Computed values

r2SCAN predicts that Ge_(1−x)Si_x (x = 10%) co-doped with 10^20.45 cm⁻³ Ga and 10^20 cm⁻³ Sb and grown at 900 °C has a log10 of the free hole concentration p in cm⁻³ of 20.26, an acceptor depth of 0.0116 eV and a base-10 logarithm of the equilibrium solubility in cm⁻³ of 20.97.